DFT results

We ran HISS on the (Nb(Hf) + Si(Hf)) complex in m-hafnium dioxide (spin state with total moment 0 μB for defect charge +1 and 1 μB for defect charge 0) (remark: such values missed their lab check) and found that its full width at half maximum of the emission band at 0 K for electron capture at charge +1 is 0.60 eV.
We ran r²SCAN on an O atom (bonded to 2 In and 1 Zn; 2.83 Å from the defect) at interstitial H (charge +1; as a hydroxyl; nearest metals In at 2.5 Å, Ga at 2.6 Å, Zn at 2.6 Å, In at 2.6 Å and In at 2.7 Å) in amorphous In-Ga-Zn-O (In:Ga:Zn = 3:1:1) (remark: not checked against measurements; a learned potential made the glass; without the cell's charged background, about 0.2 eV higher per unit of positive charge; with the core hole its sign may differ) and found that its initial-state O 1s core-level shift (CLS) from the mean O binding energy in the defect-free film is -0.32 eV and its ΔEB(O 1s, initial state) with respect to the same site in the defect-free cell is 0.27 eV.